When tetragonal Ti4CuAl (P4/mmm, No. 123) is calculated with DFT-PBEsol, the ΔEf is -0.2 eV atom⁻¹.

We ran DFT-r2SCAN on tetragonal Cu3AsTe4 (I-42m, No. 121) and found that its ΔEf is -0.1 eV atom⁻¹.

When orthorhombic Mn5FeC2 (Pmn2_1, No. 31) is calculated with DFT (LDA), the calculated band gap Eg is 0.0 eV.

We ran DFT-PBEsol on tetragonal Sn2FeTe2F2 (P-4m2, No. 115) and found that its density of electronic states g(E) within roughly 0.4 eV on either side of the Fermi level is 0.505 states/eV per atom and its largest local spin magnetic moment μ_spin is 2.568 μB.

We ran MS1 on tetragonal ordered Tl2Se2.5Te0.5 (I4/m, No. 87) and found that its density of electronic states g(E) within roughly 0.2 eV on either side of the Fermi level is 0.512 states/eV per atom.

When rhombohedral ordered Sn1.5Ge0.5C5 (R3m, No. 160) is calculated with DFT (LDA), the mean atomic volume is 11 Å^3/atom.

We ran SG4 on rhombohedral ZrTa3C3Si (R3m, No. 160) and found that its density of electronic states g(E) within roughly 0.2 eV on either side of the Fermi level is 0.489 states/eV per atom.

We ran DFT-r2SCAN on RbNaRhF6 (P312) and found that its total magnetic moment per atom is 0.1 μB per atom.